1. β-gallia [#12], Sr incorporated on the Ga sublattice, Ga site, CN = 6 (O), d<sub>avg</sub> = 2.00 Å, M = 1 μB (q = 0), 0 μB (q = -1): DD-r2SCAN (remark: the same atoms are lower as another defect; such barriers missed their lab check, and real ones can be far lower) classical capture barrier from the configuration-coordinate curves (electron capture at charge 0) 1.02 eV, Marcus capture barrier (electron capture at charge 0) 1.33 eV
2. In-Ga-Zn oxide (amorphous, 1:4:1 metal atomic ratio), O atom (bonded to 3 Ga; 2.59 Å from the defect) at interstitial H (charge -1; as a hydroxyl; nearest metals Ga at 2.4 Å, In at 2.7 Å, Ga at 3.0 Å, Ga at 3.3 Å and Ga at 3.4 Å): DFT-r2SCAN (remark: not checked against measurements; a learned potential made the glass; metals trap two of the electrons, and in HSE06 such forms are almost never as stable as charge +1; includes a lasting rearrangement of the glass; without the cell's charged background, about 0.2 eV higher per unit of positive charge; with the core hole its sign may differ) initial-state O 1s binding-energy shift (relative to its element's mean in the defect-free film) -0.23 eV, initial-state O 1s binding-energy shift (relative to the same atom without the defect) 0.12 eV
3. aqueous cleavage of the Si-B bond of SiH2(OH)-BH3⁻ (a cluster model of boron-doped silicon) by acid hydrolysis with H3O⁺, explicit solvation by 3 extra waters, 1 molar etchant, direct channel, not via an adduct: r2SCAN-D4/SMD//B3LYP-D4 (remark: this method missed its lab check; the change with temperature is unreliable; probably too high, as the hydronium must stay beside the bond) log10 of the Eyring rate per bond in s⁻¹ (80 °C, 1 mol/L of etchant) 2.6, log10 of the Eyring rate per bond in s⁻¹ (160 °C, 1 mol/L of etchant) 2.9
4. product complex (PC) for RuClF4 + HCl → RuCl2F3 + HF (protolysis, gas phase), quartet state: r2SCAN-D4//ωB97X-D3(BJ) (remark: not checked against measurements) enthalpy at 298 K relative to the separated reactants -85.6 kJ/mol
5. HfB<sub>2</sub> (hafnium diboride) [#191], vacancy-mediated Bi diffusion, replacing hafnium, with a hafnium-site vacancy as its partner: optB86b-vdW on r2SCAN geometries (remark: not checked against measurements; may not be converged with the cell's size) solute-vacancy binding energy (positive if they attract) 0.47 eV
6. zinc-blende GaAs [F-43m], interstitial Ta, charge +1, spin 1, about C3v symmetry, nucleus: Ga with 4 As at 2.44 to 2.45 Å, 4.7 Å from the atom with the most spin, mean of 6 alike: r2SCAN on HSE06 geometries net spin on the atom (in its Voronoi cell) 0.008 electrons
7. amorphous oxide of In and Ga in the atomic ratio 1:2, In atom (with a share of the trapped electrons; neighbours O at 2.13, 2.24, 2.27 and 2.44 Å; nearest metal In at 2.94 Å; 1.9 Å from the defect) at an O vacancy holding one H (charge -1; as H on metal; the missing O was bonded to 2 In and 1 Ga; nearest metals In at 1.9 Å, In at 1.9 Å, Ga at 1.9 Å, In at 3.3 Å and Ga at 3.5 Å): LAK ΔSCF on r2SCAN geometries (remark: not checked against measurements; a learned potential made the glass; metals trap two of the electrons, and in HSE06 such forms are almost never as stable as charge +1; without the cell's charged background, about 0.2 eV higher per unit of positive charge) core-level In 3d binding-energy shift (relative to its element's mean in the defect-free film) -0.39 eV
8. monoclinic hafnium dioxide [#14], N–Ca complex (N<sub>O</sub>–Ca<sub>Hf</sub>), charge +3, on the O site with 3 Hf at 2.04 to 2.14 Å, atom: Ca with 6 O at 2.17 to 2.43 Å, part of the defect: PBEsol ΔSCF on r2SCAN geometries (remark: such values missed their lab check, which had only other elements) core-level Ca 2p binding-energy shift (relative to Ca on Hf's site at charge -2) 1.76 eV
9. reaction Ni(tmeda)Cl* + AlH(CH3)2Cl* → Ni(tmeda)(CH3)Cl* + AlH(CH3)Cl* on Al-terminated NiAl(100), tmeda: tetramethylethylenediamine: r2SCAN+rVV10//rev-vdW-DF2 (remark: this method puts whole depositions too far uphill; a bond is so stretched that an adsorbate may be little more than its pieces) reaction energy (each species adsorbed separately) 0.79 eV
10. amorphous oxide of In and Zn in the atomic ratio 1:3, O atom (neighbours Zn at 1.92 Å (which has 4 O), Zn at 1.93 Å (4 O), Zn at 1.96 Å (3 O), Zn at 1.97 Å (4 O); 2.51 Å from the defect) at an O vacancy holding two H (charge 0; as two H on metals; the missing O was bonded to 1 In and 3 Zn; nearest metals In at 2.0 Å, Zn at 2.1 Å, Zn at 2.1 Å, Zn at 2.3 Å and In at 3.3 Å): r2SCAN ΔSCF (remark: not checked against measurements; a learned potential made the glass) core-level O 1s binding-energy shift (relative to its element's mean in the defect-free film) -0.41 eV
11. bare (0001)-oriented β-Si<sub>3</sub>N<sub>4</sub> surface, surface N atom (bonded to 2 Si, and to Si of the adsorbate; 0.2 Å below the adsorbate-free surface's top heavy atom) beside reacted SiF4 (split into F3Si (on N and Si) and F (on Si)), coverage 0.67 × 10¹⁴ cm⁻²: HSE06 ΔSCF on r2SCAN+rVV10 geometries (remark: its lab check passed, but had no case like this; the surface is metastable, as it has a lower form; other products may be lower) core-level N 1s binding energy (from the vacuum level of the adsorbate-free surface, calibrated to one measured line) 404.24 eV, core-level N 1s binding-energy shift (relative to the substrate's own line) 1.58 eV
12. fluorine-terminated rutile SnO<sub>2</sub>(110) at 9.3 F nm⁻², ligand transfer F* + Si(CH3)4 → CH3* + SiF(CH3)3, which hands CH3 to a top Sn atom (originally bonded to 5 O and 1 F), 1.29 nm² surface cell: rev-vdW-DF2//r2SCAN+rVV10 (remark: not checked against measurements; sensitive to the slab's thickness) adsorption energy before reaction (negative if bound) -0.50 eV, reaction energy (from the separated reactants to the adsorbed products, before desorption) -0.70 eV, reaction energy (from the separated reactants to the separated products, in the surface's lowest form found) -1.21 eV
13. C<sub>2</sub>H<sub>5</sub>* on Ir(100): rev-vdW-DF2 net Bader charge on the adsorbate -0.05 e, work function change on adsorption (one adsorbate per 1.19 nm²) -0.38 eV, highest harmonic wavenumber of the adsorbate 2989 cm-1
14. wz-AlN:Ca,Ti with 16.7% Ca and 16.7% Ti as percentages of all cation sites, (0001) film with ε<sub>xx</sub> = ε<sub>yy</sub> = +2% in the film plane, one Al<sub>32</sub>Ca<sub>8</sub>Ti<sub>8</sub>N<sub>48</sub> SQS supercell, all dipoles reversed together via the layered hexagonal structure: r2SCAN+rVV10 (remark: not checked against measurements) switching barrier 213.5 meV per formula unit, energy of the reversed state relative to the start, with the dopants left in place -5.4 meV per formula unit, spontaneous polarization (half the charge switched along c) 108.5 μC/cm²
15. hydroxylated hexagonal La<sub>2</sub>O<sub>3</sub>(0001) surface with 10.0 OH/nm², loss peak (mostly the O-H stretch of OH bonded to three La) in the infrared difference spectrum (after less before, reacting groups only, field normal to the surface, 20 cm-1 line width) of the step O-H* + MoO2Cl2 → O-MoO2Cl* + HCl, cell area 1.2 nm²: r2SCAN+rVV10 (remark: such values missed their lab check in r2SCAN+rVV10; one of several forms of this termination; the product may have lower forms) harmonic wavenumber 3819 cm-1
16. elementary step CH<sub>3</sub>CH(CH<sub>3</sub>)OH* → CH<sub>3</sub>CH(CH<sub>3</sub>)O* + H* on the Rh(111) surface precovered by 2.5 Me-amd nm⁻², 1.57 nm² cell, Me-amd: N,N'-dimethylacetamidinate: harmonic transition-state theory on optB88-vdW//rev-vdW-DF2 (remark: the same calculation in rev-vdW-DF2 missed its lab check on clean surfaces' barriers; any barrier to entering the layer is left out; may be too fast, as any rise to the separated fragments isn't counted) log10 of the reaction probability per collision from the gas (300 °C, if the layer doesn't block it) -1.1
17. clean Pt(111), Si atom (in Cl3Si; bonded to 3 Cl, and to Pt of the surface) of reacted Si2Cl6 (split into Cl3Si (on Pt), Cl2Si (on Pt) and Cl (on Pt)), coverage 0.94 × 10¹⁴ cm⁻²: RPBE ΔSCF on r2SCAN+rVV10 geometries (remark: its lab check passed, but had no case like this; other products may be lower) core-level Si 2p3/2 binding energy (from the Fermi level, calibrated to one measured line) 101.38 eV
18. amorphous SiO2 with 4.1 OH per nm², band of the wag of CH2 bonded to C and Si (one mode per cell) at the reacting site after the step O-H* + O-Si(nPr)Cl2* → (O)2Si(nPr)Cl* + HCl (earlier: Si(nPr)Cl3 binds at O-H and loses Cl as HCl), 1.5 nm² cell: DFT-PBEsol (remark: such values missed their lab check in r2SCAN+rVV10; one small patch, and a learned potential made the glass; the product may have lower forms) harmonic wavenumber 1178 cm-1
19. theta-aluminium oxide, Fe interstitial migration, path: the lowest for long-range travel along one line, charge +3: DFT-r2SCAN (remark: a rival form or path lies close; the supercell may bias an open shell's anisotropy; not checked against measurements) lowest principal value of the saddle's elastic dipole less the ground state's orientation average (positive if it expands the crystal) -7.1 eV, middle principal value of the saddle's elastic dipole less the ground state's orientation average (positive if it expands the crystal) -1.5 eV, highest principal value of the saddle's elastic dipole less the ground state's orientation average (positive if it expands the crystal) 3.5 eV
20. CH<sub>2</sub>CH<sub>2</sub>I(ads) on CH<sub>2</sub>CHCHCH<sub>2</sub>-precovered Ru(0001) with a CH<sub>2</sub>CHCHCH<sub>2</sub> areal density of 2.0 × 10^14 cm⁻², surface cell area 1.02 nm²: r2SCAN+rVV10//rev-vdW-DF2 (remark: the same calculation in rev-vdW-DF2 missed its lab check on clean surfaces; an adsorbed state may be short-lived) formation energy (against CH4(g), HI(g) and H2(g)) 0.84 eV
21. RuTi [#221], O interstitial, lowest-energy site, O coordinated by 2 Ru and 4 Ti, relative to gas-phase O<sub>2</sub>: RPBE on rescaled r2SCAN geometries (remark: not checked against measurements) solution energy (without zero-point energy) -1.01 eV, solution energy (with zero-point energy from r2SCAN) -0.97 eV
22. Ge(100)-(2×1) with one OH and one H per dimer, all OH on the same side of the dimer row, reaction O-H* + TiCl4 → O-TiCl3* + HCl (first ligand exchange), 1.28 nm² surface cell: rev-vdW-DF2//r2SCAN+rVV10 (remark: r2SCAN+rVV10 missed its lab check on barriers) activation barrier (from the adsorbed state) 0.69 eV, transition-state energy (relative to the separated reactants) -0.36 eV, reverse barrier (from the adsorbed products) 0.35 eV, overall barrier (largest rise from any state to a later one, desorption included) 0.69 eV
23. Al substituting for Cu at the Σ5 (310)[001] symmetric tilt grain boundary in fcc Cu, one Al atom per 0.20 nm² of boundary, pulled along its normal at 0 K with the lateral lattice held, 40-site bicrystal 3.6 Å across at its narrowest with boundaries 12 Å apart, strain counted from the clean bicrystal's length, tension positive: DFT-PBEsol normal stress (at 0% strain) -1.0 GPa, normal stress (at 3% strain) 4.4 GPa, normal stress (at 6% strain) 9.2 GPa, normal stress (at 9% strain) 13.1 GPa, normal stress (at 12% strain) 16.2 GPa, normal stress (at 15% strain) 17.8 GPa
24. 4H-SiC [P63mc], vanadium (V, which isn't a vacancy) on Si's site next to interstitial C, 4H polytype, charge +2, Cs symmetry, local vibrational mode: the highest of 3 found about its light atoms: DFT-r2SCAN (remark: further local modes may be missing) harmonic wavenumber 1293 cm-1, harmonic wavenumber (¹³C in place of ¹²C at the defect's C) 1257 cm-1, harmonic wavenumber (¹³C in place of ¹²C at a C 1.44 Å from the defect's C) 1282 cm-1